r²SCAN run on NbCoRu in I4mm, (105) surface finished: surface energy = 2.64 J/m²
r2SCAN+rVV10 run on Rb3As in P63/mmc, (21-30) surface finished: surface energy = 0.30 J/m²